First-principles data

Formula; Space group; Case; Method; Remark; Result
Hf2Au3Cu; P4mm; -; PET-MAD-S 1.6 (machine-learned potential); without LO-TO splitting; highest Γ-point phonon frequency 171 cm⁻¹
Rb2MgZnF6; P4/mmm; neutral vacant Rb site (Vac_Rb), 30-atom cell; r2SCAN; -; "calculated widest DOS gap near the Fermi level EF 6.290 eV; calculated HOMO-LUMO gap 0.000 eV"
BaAgGaGe2; I-4m2; (100) surface, 4.6 Å film; PET-MAD-S 1.6 (machine-learned potential); -; surface energy σ 0.74 J/m²
thorium monoantimonide; -; film with its surfaces parallel to the (110) planes, about 11 Å thick; r2SCAN; -; electronic density of states near the Fermi level (within about 0.2 eV) 0.817 states/eV per atom
Mn2Ag2AlS6; -; (010) film, about 10 Å thick (on the ordered crystal's own axes), with O for the outermost S; HSE06; -; net magnetic moment μ 0.64 μ_B/atom
Ag3Sn; I4/mmm; neutral vacant Ag site (Vac_Ag) (site 1 of 2), 32-atom cell; PBEsol; -; electronic density of states near the Fermi level (within about 0.4 eV) 0.275 states/eV per atom
Na3Ca3AlSb4; P63mc; neutral vacant Na site (Vac_Na), 44-atom cell, from the pure elements; optB88-vdW; doubtful: it includes the strain energy of another functional's geometry; E_form 1.42 eV
Hf2TaS2Se4; P3m1; -; r²SCAN+rVV10; -; electronic density of states near the Fermi level (within about 0.4 eV) 0.268 states/eV per atom
Y2AuSi2; P4/mbm; -; r2SCAN; -; formation enthalpy -0.86 eV atom⁻¹
Al2SSe2; I41md; P atom occupying a S lattice site (P_S), 1 in 6; r2SCAN; -; "total spin magnetic moment of the cell 1 μ_B; highest spin moment of any atom 0.464 μ_B"
CrRu3(0001) slab; P63/mmc; 8.4 Å film; LDA; -; electronic density of states near the Fermi level (within about 0.2 eV) 1.105 states/eV per atom
WMoGe2Si2; P4/mmm; -; PBEsol; without LO-TO splitting; highest Γ-point phonon frequency 421 cm⁻¹
Ta3Mo4; R-3m; -; EAM (force field); without LO-TO splitting; highest Γ-point phonon frequency 233 cm⁻¹
RhAg8(100) slab; I4/mmm; 8.5 Å film; HSE06; doubtful; work function Φ 4.03 eV
CaMg2S3(010) slab; Immm; 8.1 Å film; PBEsol; -; surface energy σ 0.45 J/m²
Ca2VIr3; P63/mmc; -; PET-OMAD-S (machine-learned potential); -; "Hill shear modulus 57.81 GPa; E_VRH 154.2 GPa; C11 269.0 GPa; C12 108.9 GPa; C13 100.7 GPa; C33 240.2 GPa"
rhombohedral chromium triiodide; -; 2D sheet, 1 layer; rVV10; -; cleavage energy Ecl 0.29 J/m²
AgAuGa2Se4; I-4; Cd atom occupying an Ag lattice site (Cd_Ag), 1 in 5; PBEsol+D3(BJ); doubtful: it includes the strain energy of another functional's geometry; substitution energy E_sub 0.02 eV
Cu2Ag7; P-31m; -; r²SCAN+D4; -; electronic density of states near the Fermi level (within about 0.4 eV) 0.246 states/eV per atom
Sc6AsP2Sb3; C2/m; -; r²SCAN+SOC; -; "electronic density of states near the Fermi level (within about 0.4 eV) 0.198 states/eV per atom; formation energy referenced to the R-3m phases of Sc2AsSb and Sc2PSb 1.732 meV/atom"
RbScS2(11-20) slab; R-3m; 5.7 Å film; LDA; -; ionization potential 4.40 eV
KLi2LuSb2(11-20) slab; P-3m1; 9.2 Å film; HSEsol; doubtful: it includes the strain energy of another functional's geometry; surface energy σ 0.51 J/m²
LaCoC; P42/mmc; neutral C vacancy, 24-atom cell; PBEsol; doubtful; electronic density of states near the Fermi level (within about 0.4 eV) 0.794 states/eV per atom
Ag4CuIn3(11-20) slab; P3m1; 7.7 Å film; LDA; doubtful; electronic density of states near the Fermi level (within about 0.2 eV) 0.377 states/eV per atom